Computed values

r2SCAN with a full core hole predicts that an O atom (neighbours Ga at 1.86 Å (which has 4 O), Ga at 1.90 Å (5 O), Ga at 2.13 Å (5 O), Zn at 2.15 Å (3 O); 3.45 Å from the defect) at an O vacancy (charge 0; the missing O was bonded to 2 Ga and 1 Zn; nearest metals Zn at 1.6 Å, Ga at 1.7 Å, Ga at 1.7 Å, Ga at 3.2 Å and Ga at 3.7 Å) in amorphous Ga-Zn oxide (Ga:Zn = 5:1) (remark: such values missed their lab check; a learned potential made the glass) has a shift of the onset of the O K-edge absorption (relative to the same atom without the defect) of -0.33 eV and a shift of the centroid of the O K-edge absorption (relative to the same atom without the defect) of 0.05 eV.